Computed values

When Sr3SbBO3 (P63/mmc) is calculated with r²SCAN, the density is 4.35 g/cm³, the energy above competing phases is -57 meV/atom and the cohesive energy is 5.42 eV/atom. We ran r²SCAN+rVV10 on Rb2ZrO2S (Cmcm) and found that its density is 3.99 g/cm³ and its cohesive energy is 5.20 eV/atom. When Li3LaI6 (C2/m) is calculated with r²SCAN+rVV10, the density is 4.39 g/cm³, the energy above competing phases is 37 meV/atom and the cohesive energy is 3.26 eV/atom. We ran GGA-PBE on NaAlSi (P4/nmm) and found that its density is 2.06 g/cm³, its energy above competing phases is -87 meV/atom, its cohesive energy is 3.12 eV/atom and its states at Fermi level is 0.17 per eV per atom. We ran r²SCAN+rVV10 on Tl8Sm7InSe16 (C2/m) (no spin) and found that its density is 7.17 g/cm³. We ran r²SCAN on FeRuIrP2 (P3m1) and found that its density is 10.43 g/cm³, its energy above competing phases is 137 meV/atom, its cohesive energy is 5.39 eV/atom and its states at Fermi level is 0.29 per eV per atom. We ran GGA-PBE on LaIr3Al2 (P6/mmm) and found that its density is 11.95 g/cm³, its energy above competing phases is 14 meV/atom, its cohesive energy is 6.35 eV/atom and its states at Fermi level is 0.65 per eV per atom. We ran GGA-PBE on Cs2Pt (P63/mmc) and found that its density is 6.33 g/cm³ and its cohesive energy is 2.31 eV/atom. When B2 IrAl (Pm-3m) is calculated with GGA-PBE, the density is 13.27 g/cm³, the cohesive energy is 6.31 eV/atom and the states at Fermi level is 0.21 per eV per atom. Experiment gives it a density of 13.709 g/cm³ (X-ray). When Bi2HgTiO6 (R3) is calculated with r²SCAN+rVV10, the density is 9.08 g/cm³, the energy above competing phases is 64 meV/atom and the cohesive energy is 4.50 eV/atom. We ran r²SCAN+rVV10 on Lu4C2PI (P-6m2) and found that its density is 9.40 g/cm³, its energy above competing phases is 26 meV/atom, its cohesive energy is 5.89 eV/atom and its states at Fermi level is 0.08 per eV per atom. We ran GGA-PBEsol on SrAlSi (P63/mmc) and found that its density is 3.27 g/cm³ and its states at Fermi level is 0.43 per eV per atom. We ran r²SCAN on Rb3GaAs2 (Ibam) and found that its density is 3.78 g/cm³, its energy above competing phases is 5 meV/atom and its cohesive energy is 2.37 eV/atom. When Zr2Sb2S7 (C2/m) is calculated with r²SCAN+rVV10, the density is 3.95 g/cm³ and the cohesive energy is 4.63 eV/atom. When LiLa2VO6 (R-3) is calculated with r²SCAN, the density is 6.21 g/cm³, the energy above competing phases is 57 meV/atom and the cohesive energy is 6.31 eV/atom. When tetragonal Mo2B (I4/mcm) is calculated with GGA-PBE, the density is 9.17 g/cm³, the energy above competing phases is 20 meV/atom, the cohesive energy is 6.61 eV/atom and the states at Fermi level is 0.73 per eV per atom. Experiment gives it a density of 9.23 g/cm³ (tetragonal, theoretical density from lattice).